bare Cu2O(111) surface, surface Cu atom (bonded to 2 O; 0.6 Å below the adsorbate-free surface's top heavy atom) beside reacted 1,3-dimethylimidazol-2-ylidene (turned into C5H8N2O (with O from the slab, with no bond to the surface)), at a coverage of 0.81/nm² / PBEsol ΔSCF on r²SCAN+rVV10 geometries (remark: its lab check passed, but had no case like this; another termination may be more stable; the surface is metastable, as it has a lower form; includes a rearrangement of the slab; other products may be lower; less sure for a transition metal in a compound) / core-level Cu 2p3/2 binding-energy shift (relative to the substrate's own line): 0.17 eV